Simulation summary

vacant O site near the boundary between non-crystalline HfO2 and non-crystalline InGaZn4O7, site with 1 Hf, 1 In and 2 Zn neighbors in amorphous InGaZn4O7, 0.9 Å away from interface 2; HSE06 (remark: one site in one model; shallow levels aren't counted; a nearby site is lower; a lower state of another sort isn't counted; a lower structure may be missing); stable charge state at the VBM of amorphous InGaZn4O7: 2 e; defect charge state with the Fermi level at the conduction band edge of amorphous InGaZn4O7: 0.00 e
Zn on Al's site near the interface of amorphous Al2O3 on amorphous InGaZn4O7, 5.2 Å into the amorphous Al2O3 from interface 1, at a site bonded to 4 O; HISS (remark: one site in one model; shallow levels aren't counted); stable charge state at the VBM of amorphous InGaZn4O7: 1 e; defect charge state with the Fermi level at the conduction band edge of amorphous InGaZn4O7: -1 e